With LAK, we obtain for Na2FeBr4 (Cmmm) (remark: doubtful: it includes the strain energy of another functional's geometry) a formation energy of -1.46 eV atom⁻¹.

Calculations on AuSn (Cmcm) with AM05 (remark: doubtful: it includes the strain energy of another functional's geometry) yield a formation energy of -0.15 eV atom⁻¹. When AuSn (hexagonal, P63/mmc) is measured, the formation enthalpy is -30.5 kJ/mol (298 K).

Calculations on V6PtIn (Pm-3) with DFT-LDA yield a formation energy of -0.17 eV atom⁻¹.

With MACE-MPA-0 (machine-learned potential), we obtain for La3Y3Au4Zn2 (I4/mmm) a formation energy of -0.65 eV atom⁻¹.

With DFT (PBEsol), we obtain for ZrTi3Sb2P2 (P3m1) a formation energy of -1.05 eV atom⁻¹.

With r²SCAN+rVV10, we obtain for Co3NCl2I (Pm) a formation energy of -0.33 eV atom⁻¹.

With WC, we obtain for BaSrAg2Ge6 (Amm2) a formation energy of -0.37 eV atom⁻¹.

Calculations on B3PAsSb (P3m1) with DFT (PBEsol) yield a formation energy of 0.07 eV atom⁻¹.

Calculations on TiMoCN (P-3m1) with r²SCAN-L yield a formation energy of -0.79 eV atom⁻¹.

With SOGGA11, we obtain for MnReGa2Si2 (Imma) a formation energy of -0.19 eV atom⁻¹.

Calculations on Ga4AlAs5 (I-4) with DFT-LDA (remark: doubtful: it includes the strain energy of another functional's geometry) yield a formation energy of -0.36 eV atom⁻¹.

Calculations on TaRh (P4/mmm) with HSE06 hybrid DFT (remark: doubtful: it includes the strain energy of another functional's geometry) yield a formation energy of -0.61 eV atom⁻¹.

With PET-OMat-S (machine-learned potential), we obtain for Al5P4As (I-4m2) a formation energy of -0.59 eV atom⁻¹.

Calculations on FeNi7 (Fm-3m) with RPA@PBEsol (remark: doubtful: it includes the strain energy of another functional's geometry) yield a formation energy of -0.05 eV atom⁻¹.

Calculations on TiSnSe4 (P222_1) with AM05 (remark: doubtful: it includes the strain energy of another functional's geometry) yield a formation energy of -0.55 eV atom⁻¹.

Calculations on K3NbSeTe3 (R3m) with r2SCAN meta-GGA yield a formation energy of -1.06 eV atom⁻¹.

With optB88-vdW, we obtain for AuCu2Zn (I4/mmm) a formation energy of -0.11 eV atom⁻¹.

With r²SCAN+rVV10, we obtain for LuNi4Ga (F-43m) a formation energy of -0.42 eV atom⁻¹.

With MACE-MPA-0 (machine-learned potential), we obtain for Ag3SbTe4 (I-42m) a formation energy of -0.07 eV atom⁻¹.

Calculations on La2AsSb (P4/mmm) with DFT-LDA yield a formation energy of -1.38 eV atom⁻¹.

With HSE06 hybrid DFT, we obtain for HfZr2Ag (P4/mmm) a formation energy of -0.06 eV atom⁻¹.

With WC, we obtain for Al3In2P4Sb (P1) (remark: doubtful: it includes the strain energy of another functional's geometry) a formation energy of -0.35 eV atom⁻¹.

Calculations on Y2AsSe (Pmmn) with HSE06 hybrid DFT (remark: doubtful: it includes the strain energy of another functional's geometry) yield a formation energy of -1.97 eV atom⁻¹.

With MACE-MPA-0+D3(BJ) (machine-learned potential), we obtain for O-form phosphorus pentoxide a formation energy of -2.16 eV atom⁻¹. As measured, P2O5 (Fdd2) has a formation enthalpy of -3096 kJ/mol for P4O10 (orthorhombic, 298 K).